Simulation summary

According to r²SCAN, LiTiReAs [F-43m] has a net magnetization of 0.15 Bohr magnetons per atom.
According to r²SCAN+rVV10, Cs2HgPb [I-42m] has a net magnetization of 0.00 Bohr magnetons per atom.
At the r²SCAN+rVV10 level, Nb2SnC MAX phase shows a net magnetization of 0.00 Bohr magnetons per atom.
According to r²SCAN, LiAl(SO4)2 [C2] has a net magnetization of 0.00 Bohr magnetons per atom.
According to r²SCAN+rVV10, BaBiO2Cl [P4/mmm] has a net magnetization of 0.00 Bohr magnetons per atom.
According to r²SCAN, BaZnSn [P-6m2] has a net magnetization of 0.00 Bohr magnetons per atom.
At the r²SCAN+D4 level, Au2TeSe [Cm] shows a net magnetization of 0.00 Bohr magnetons per atom.
At the r²SCAN level, the Y-Ga compound YGa [Pnma] shows a net magnetization of 0.12 Bohr magnetons per atom.
At the r²SCAN+rVV10 level, CsClO4·H2O [P2_1] shows a net magnetization of 0.00 Bohr magnetons per atom.
At the r²SCAN+rVV10 level, Sc2GeF8 [Pm] shows a net magnetization of 0.00 Bohr magnetons per atom.
At the r²SCAN+rVV10 level, CsCu3TiS4 [P-43m] shows a net magnetization of 0.00 Bohr magnetons per atom.
According to r²SCAN+rVV10, the indium selenide In4Se3 [Pnnm] has a net magnetization of 0.00 Bohr magnetons per atom.
According to r²SCAN+rVV10, the iron uranium oxide Fe3UO6 [R-3] (remark: the magnetic order is undecided) has a net magnetization of 1.20 Bohr magnetons per atom.
According to r²SCAN, Ca5Fe3O12 [P1] (remark: the magnetic order is undecided) has a net magnetization of 0.00 Bohr magnetons per atom.
According to HSEsol, the lithium molybdenum oxide LiMoO2 [F-43m] has a net magnetization of 0.00 Bohr magnetons per atom.
According to r²SCAN, HoAuCd [P-62m] (remark: 4f moments left out) has a net magnetization of 0.00 Bohr magnetons per atom.